First-principles data

CuGeNiRu (F-43m) was studied in DFT (r2SCAN), where its mean Bader charge (Ni) equals -0.02 e, its mean Bader charge (Ru) equals -0.39 e, its mean Bader charge (Cu) equals 0.15 e and its mean Bader charge (Ge) equals 0.25 e.
Within r2SCAN+U, As2Ni5O12 (C2) is found to have a mean Bader charge (Ni) of 1.46 e, a mean Bader charge (As) of 2.82 e and a mean Bader charge (O) of -1.08 e.
Within DFT (r2SCAN), Ca3Ga3Pt2 (Cmcm) is found to have a mean Bader charge (Ca) of 1.38 e, a mean Bader charge (Pt) of -1.67 e and a mean Bader charge (Ga) of -0.26 e.
Au4Al3Sn (Pmm2) was studied in DFT (r2SCAN), where its mean Bader charge (Au) equals -1.50 e, its mean Bader charge (Al) equals 1.73 e and its mean Bader charge (Sn) equals 0.80 e.